Computed values

Compound  Symmetry  Case  Method  Result
IrGa₂O₆  -  (010) slab, about 10 Å thick (on the ordered crystal's own axes), with S for the outermost O  PBEsol  density of states within about 0.2 eV of the Fermi energy 0.550 states/eV per atom; electron spin polarization in an energy window around EF 0.10 %; highest spin magnetic moment among all atomic sites 0.091 Bohr magnetons
Ti7Rh  Immm  (100) surface, 4.6 Å film  vdW-DF3-opt2  density of states within about 0.2 eV of the Fermi energy 1.717 states/eV per atom